amorphous InGaZnO4 (cooled at 270 K/ps), O atom (bonded to 2 In and 1 Ga at 1.85 to 2.14 Å) (the lower in coupling of 2 such), defect-free, quenched sample 5 / r²SCAN (remark: such values missed their lab check; a learned potential made the glass) / C_Q(¹⁷O): 4.25 MHz / η$_Q$: 0.77
amorphous Ga-Zn oxide (Ga:Zn = 1:1), O atom (bonded to 1 Ga and 3 Zn; 2.75 Å from the defect) at interstitial H (charge -1; as a hydroxyl; nearest metals Ga at 2.2 Å, Ga at 2.4 Å, Zn at 2.4 Å, Zn at 2.6 Å and Zn at 2.7 Å) / r²SCAN (remark: such values missed their lab check; a learned potential made the glass; metals trap two of the electrons, and in HSE06 such forms are almost never as stable as charge +1; includes a lasting rearrangement of the glass) / C_Q(¹⁷O): -2.68 MHz / η$_Q$: 0.59
a-InGaZnO (In:Ga:Zn = 1:3:2), O atom (bonded to 1 In, 1 Ga and 1 Zn; 3.24 Å from the defect) at an O vacancy holding one H (charge -1; as H on metal; the missing O was bonded to 1 In and 2 Ga; nearest metals Ga at 1.5 Å, Ga at 1.7 Å, In at 2.7 Å, Zn at 3.1 Å and In at 3.5 Å) / HSE06 on r²SCAN geometries (remark: such values missed their lab check; a learned potential made the glass; metals trap two of the electrons, and in HSE06 such forms are almost never as stable as charge +1) / C_Q(¹⁷O): 4.88 MHz
amorphous In-Ga-Zn oxide (In:Ga:Zn = 2:1:1), O atom (bonded to 2 In and 1 Ga; 2.93 Å from the defect) at an O vacancy holding one H (charge +1; as H on metal; the missing O was bonded to 3 In and 1 Ga; nearest metals In at 2.0 Å, Ga at 2.0 Å, In at 2.7 Å, In at 3.3 Å and Ga at 3.6 Å) / r²SCAN (remark: such values missed their lab check; a learned potential made the glass) / C_Q(¹⁷O): 4.36 MHz / η$_Q$: 0.40
a-InGaZnO (In:Ga:Zn = 5:1:3), O atom (bonded to 3 In and 1 Zn; 3.17 Å from the defect) at an O vacancy holding two H (charge +2; as one H on metal and a hydroxyl; the missing O was bonded to 3 In and 1 Zn; nearest metals In at 2.1 Å, In at 2.1 Å, In at 2.6 Å, Zn at 2.7 Å and In at 3.6 Å) / LAK on r²SCAN geometries (remark: such values missed their lab check; a learned potential made the glass; includes a lasting rearrangement of the glass) / C_Q(¹⁷O): 2.57 MHz
amorphous In-Zn-O with In:Zn = 1:3, O atom (bonded to 1 In and 4 Zn at 2.00 to 2.22 Å), pristine structure from quench run 2 / LAK on r²SCAN geometries (remark: such values missed their lab check; a learned potential made the glass) / C_Q(¹⁷O): 0.70 MHz
a-InGaZnO (In:Ga:Zn = 3:1:2), O atom (bonded to 3 In and 1 Ga at 1.85 to 2.42 Å), pristine structure from quench run 1 / LAK on r²SCAN geometries (remark: such values missed their lab check; a learned potential made the glass) / C_Q(¹⁷O): -3.75 MHz